DFT results

| Formula | Symmetry | System | Method | Remark | Result |
|---|---|---|---|---|---|
| PtAl2 (platinum dialuminide) | Fm-3m | (2 2 1) slab, outer planes as cut: Al2/Pt/Al2/Pt at depths of 0.0/0.5/1.0/1.5 Å | r2SCAN+rVV10//rev-vdW-DF2 | not checked against measurements; the surface reconstructs far from this termination | work function 4.2 eV |
| gaseous SnH3(NHMe) | - | - | PBE0-D3(BJ) | - | dipole moment 0.75 D; HOMO energy -6.52 eV; calculated HOMO-LUMO gap 6.16 eV; zero-point energy 193.4 kJ/mol; standard entropy at 298 K 329 J/(mol K); harmonic wavenumber of the strongest infrared band 1953 cm-1 |
| amorphous SiO2 with 4.1 OH per nm² | - | HCOOH adsorbed, 1.45 nm² cell | transition-state theory on ωB97M-V//r2SCAN+rVV10 | not checked against measurements; one patch of a glass that a learned potential made; the slab has a lower form | Arrhenius activation energy of molecular desorption (250 °C) 0.75 eV; log10 of the rate constant of molecular desorption in s⁻¹ (150 °C) 8.3; log10 of the rate constant of molecular desorption in s⁻¹ (250 °C) 10.0; log10 of the rate constant of molecular desorption in s⁻¹ (350 °C) 11.2; log10 of the rate constant of molecular desorption in s⁻¹ (450 °C) 12.0 |
| Ir(111), with a quarter layer of O in fcc hollows (2×2) | - | I atom (bonded to Si) of intact adsorbed SiH2I2, coverage 0.98 per nm² | r2SCAN ΔSCF on r2SCAN+rVV10 geometries | its lab check passed, but had no case like this; at best metastable, as a reacted form is lower; a charge-transfer final state, so the main line may lie higher | core-level I 3d5/2 binding energy (from the Fermi level, calibrated to one measured line) 618.35 eV |
| gas-phase oxidative addition RhCp(CO) + HI → RhHCpI(CO) | - | - | PBE0-D3(BJ)//ωB97X-D3(BJ) | the same calculation in ωB97M-V missed its lab check on transition metals' reaction enthalpies | reaction enthalpy at 298 K -213.8 kJ/mol |
| gaseous RuI4 | - | name: ruthenium tetraiodide | r2SCAN-D4//ωB97X-D3(BJ) | not checked against measurements; a ground state's spin is unsure | adiabatic electron affinity 3.59 eV |
| the reaction TiBr4(g) + 7/3 Al(CH3)3(g) + 7/2 H2(g) → TiAl(s) + 4/3 AlBr3(g) + 7 CH4(g) | - | - | r2SCAN+rVV10//rev-vdW-DF2 | this method missed its lab check, putting depositions too far uphill | electronic reaction energy -5.00 eV; reaction free energy with each gas at 1 bar (200 °C) -4.68 eV; reaction free energy with each gas at 1 bar (300 °C) -4.73 eV; reaction free energy with each gas at 1 bar (400 °C) -4.75 eV |
| pristine Ru(0001) | - | Ru atom (in C14H17Ru; bonded to 10 C) of the adsorbed product of the step Ru(EtCp)2 → C14H17Ru* + H* (Ru(EtCp)2 dissociates at a C-H bond of an ethyl's CH3), coverage 0.99 per nm² | RPBE ΔSCF on r2SCAN+rVV10 geometries | its lab check passed, but had no case like this; the product may have lower forms; a charge-transfer final state, so the main line may lie higher; less sure for a transition metal in a compound | core-level Ru 3d5/2 binding energy (from the Fermi level, calibrated to one measured line) 280.32 eV; core-level Ru 3d5/2 binding-energy shift (relative to the substrate's own line) 0.32 eV |
| tetragonal (P42/nmc) phase of ZrO2 doped with Be on 3.12% of cation sites, with 1.56% of the O sites vacant for charge compensation | - | clamped to the polar phase's (111) plane at 0% biaxial strain, in its own lowest orientation, one quasi-random Zr31BeO63 cell | PBEsol | not checked against measurements | mean optical permittivity 5.46 |
| [Hg(NH3)(OH)(H2O)2]+ in water | - | distorted seesaw, singlet | ωB97M-V/SMD//B3LYP-D4 with no outer waters | - | intrinsic atomic orbital charge on Hg 1.35 e; intrinsic atomic orbital charge on the ammonia ligand 0.28 e; mean intrinsic atomic orbital charge per water ligand 0.01 e; intrinsic atomic orbital charge on the hydroxide ligand -0.65 e; intrinsic atomic orbital charge on the most positive H 0.420 e |
| carbon-doped oxide (SiCOH) with one CH3 per Si (amorphous Si22C22O33H66 model) | - | reaction Si-O + HCl → Si-Cl + H-O of one molecule with one Si-O bond, at the bond with the lowest transition state found | rev-vdW-DF2 on r2SCAN+rVV10 geometries | barely checked against measurements; the glass is a bond-switching model; probably about 0.2 eV too low, to judge by coupled cluster on molecules | activation barrier (from the molecule's lowest state beside the bond) 1.24 eV |
| wurtzite AlN with Zn on 8.33% of the cation sites and Si on 8.33% of the cation sites | - | (0001) film at +2% biaxial strain, one quasi-random Al40Zn4Si4N48 cell, uniform polarization reversal through the layered hexagonal structure | HSE06 on r2SCAN+rVV10 geometries | not checked against measurements | switching barrier 314.4 meV per formula unit |
| PF3⁻ + Mo(PF3) fragmentation channel in DEA to gaseous Mo(PF3)2 | - | - | PBE0-D3(BJ)//ωB97X-D3(BJ) | not checked against measurements; a ground state's spin is unsure | thermochemical threshold energy at 0 K 1.78 eV |
| bare W(110) surface | - | reaction [C4H10O3P]* + Mo(CO)6 → [C4H10O3P]Mo(CO)5* + CO at a full inhibitor layer of butylphosphonic acid (bound by BuPO3H2 → PC4H10O3* + ½ H2; 5.4 per nm²), less one molecule per cell,, 1.48 nm² cell | rev-vdW-DF2//r2SCAN+rVV10 | not checked against measurements; the reference layer relaxed to a lower form; the separated products may be too high | reaction energy (from the separated reactants to the separated products) 1.81 eV |
| Nb4CoSi | P4/mcc | r2SCAN structure | LAK | - | product ρλ of resistivity and mean free path (constant mean free path, along a) 19.1 ×10⁻¹⁶ Ω m²; product ρλ of resistivity and mean free path (constant mean free path, along c) 14.3 ×10⁻¹⁶ Ω m²; product ρλ of resistivity and mean free path (constant mean free path, from the conductivity's mean over directions) 17.2 ×10⁻¹⁶ Ω m² |
| bimolecular gas-phase addition step N2H4 + MoO2I2 → MoO(NH2NH)(OH)I2 | - | - | transition-state theory with Eckart tunneling on PBE0-D3(BJ)//ωB97X-D3(BJ) | not checked against measurements; may be far slower at low pressure | log10 of the rate constant in cm³ molecule⁻¹ s⁻¹ (100 °C, high-pressure limit) -21.0; log10 of the rate constant in cm³ molecule⁻¹ s⁻¹ (200 °C, high-pressure limit) -19.9; log10 of the rate constant in cm³ molecule⁻¹ s⁻¹ (300 °C, high-pressure limit) -19.0; log10 of the rate constant in cm³ molecule⁻¹ s⁻¹ (400 °C, high-pressure limit) -18.4 |
| Si0.5Ge0.5(100)-(2×1), with one Cl on each dimer atom | - | etch step (*Ge)(*GeCl)(*Si)SiCl + HCl(g) → (*Ge)(*Si)SiCl2 + *GeHCl (HCl breaking the Si-Ge dimer bond), 1.22 nm² cell | r2SCAN+rVV10 | this method missed its lab check on barriers; one random arrangement of the alloy | activation barrier (from the adsorbed state) 1.68 eV; transition-state energy (relative to the separated reactants) 1.51 eV; reverse barrier 1.65 eV; overall barrier (largest rise from any state to a later one) 1.68 eV |
| He–Ir pair (neutral atoms, isolated) | - | lowest electronic state found, positive if the Ir end is positive | scalar-relativistic r2SCAN | - | dipole moment (1.4 Å apart) 0.11 D; dipole moment (1.5 Å apart) -0.12 D; dipole moment (1.6 Å apart) -0.47 D; dipole moment (1.8 Å apart) -1.50 D; dipole moment (2 Å apart) -1.13 D; dipole moment (2.2 Å apart) -0.88 D |
| the gas-phase dissociative electron attachment e⁻ + Li(dmae) → Li⁻ + dmae | - | dmae: 2-dimethylaminoethoxo | PBE0-D3(BJ)//ωB97X-D3(BJ) | not checked against measurements | thermochemical threshold energy at 0 K 3.43 eV |
| elementary step SiCl3F* → SiCl2F* + Cl* at the Ni/Si-terminated (111) surface of NiSi | - | - | RPBE//rev-vdW-DF2 | not checked against measurements | reaction energy (each species adsorbed separately) -1.25 eV |
| bare m-ZrO2(-111) | - | etch step F2(g) → F (on 1 O and 1 Zr) + F (on 1 Zr) (F2 breaking its F-F bond), 1.33 nm² cell | r2SCAN+rVV10 | not checked against measurements | reaction energy (from the separated reactants to the product) -2.47 eV |
| wurtzite GaN | P63mc | Ca on Ga's site next to P on N's site, charge +1, C1 symmetry, local vibrational mode: the highest of 3, in a phonon gap | r2SCAN | - | share of the mode's kinetic energy (on the defect's P) 0.50; share of the mode's kinetic energy (on an N 1.82 Å from the defect's P) 0.22; share of the mode's kinetic energy (on a Ga 2.15 Å from the defect's P) 0.10; angle of the motion from the c axis (for the defect's P) 61 degrees |
| titanium-doped tetragonal-phase Hf0.5Zr0.5O2 (P42/nmc), doping level 6.25% of cation sites | - | clamped to the polar phase's (001) plane at -2% biaxial strain, in its own lowest orientation, one quasi-random Hf15Zr15Ti2O64 cell | r2SCAN | not checked against measurements; the tetragonal cell is distorted, and is tetragonal only on average | mean optical permittivity 4.97 |
| SiHCl2 adsorbed on Ni-terminated δ-Ni2Si(100) (axes b < a < c) | - | - | r2SCAN+rVV10//rev-vdW-DF2 | the same calculation in rev-vdW-DF2 missed its lab check | formation energy (against HCl(g), SiH4(g) and H2(g)) -3.76 eV |
| bare rutile SnO2(110) | - | ligand transfer O* + CCl4 → O-CCl3* + Cl*, which hands Cl to a top Sn atom (originally bonded to 5 O), 1.29 nm² cell | RPBE//r2SCAN+rVV10 | not checked against measurements; sensitive to the slab's thickness; the saddle covers only part of the step; the saddle may be that of another motion | activation barrier (from the adsorbed state) 0.32 eV; transition-state energy (relative to the separated reactants) 0.68 eV; overall barrier (largest rise from any state to a later one) 0.68 eV |
| Li–Rh pair (neutral atoms, isolated) | - | lowest electronic state found, relative to the separate atoms | scalar-relativistic Hartree-Fock | not checked against measurements | interaction energy (0.8 Å apart) 62.57 eV; interaction energy (0.9 Å apart) 38.85 eV; interaction energy (1 Å apart) 24.48 eV; interaction energy (1.1 Å apart) 15.93 eV; interaction energy (1.2 Å apart) 10.71 eV; interaction energy (1.3 Å apart) 7.420 eV |
| Sb substituting for Si at the coincidence interface of B20 CoSi(001) with Ta-terminated WC-type TaN(0001) | - | one solute atom per 1.54 nm², matched at 8:21 surface cells, rotated by 0°, TaN strained by -0.5% and -1.5% | r2SCAN | not checked against measurements; an idealized interface, with no sites tried inside the TaN; the host has moments that may be an artifact; the interface was relaxed in a higher electronic state; the conductor would break within itself first | free-surface segregation energy from a substitutional site in bulk CoSi (negative if bound) (solute on the CoSi fracture surface) -3.12 eV |
| H2 adsorbed on Si-terminated hexagonal MoSi2(10-11) | - | - | rev-vdW-DF2 | - | H-H bond length within the adsorbate 0.75 Å |
| the gas-phase dissociation Co(NO) → Co + NO | - | - | CCSD(T)//ωB97X-D3(BJ) | not checked against measurements; a ground state's spin is unsure; lacks the spin-orbit correction | bond dissociation energy at 0 K 1.28 eV |
| TiSi (titanium monosilicide) | Pnma | O interstitial migration, at the highest saddle for diffusion along [010], O next to 1 Si and 2 Ti | r2SCAN | rough, from a coarse k-mesh | relaxation volume 11.4 Å³ |
| amorphous Ga-Zn oxide (Ga:Zn = 1:2) | - | O atom (bonded to 2 Ga and 2 Zn at 1.87 to 2.18 Å), defect-free, quenched sample 2 | r2SCAN with semicore states | such values missed their lab check; a learned potential made the glass | quadrupole coupling C_Q of ¹⁷O 3.37 MHz |
| (0001)-oriented β-Si3N4 with 6.0 NH2 and 6.0 NH surface species per nm² | - | band of the symmetric N-H stretch of hydrogen-bonded NH2 bonded to Si (one mode per cell) at the reacting site before the step N-MoCl4* + NH3 → N-MoCl3(NH2)* + HCl (earlier: MoCl5 binds at N-H and loses Cl as HCl; one surface proton had also moved), 1.5 nm² cell | rev-vdW-DF2 | - | mean length of the stretching bonds 1.025 Å |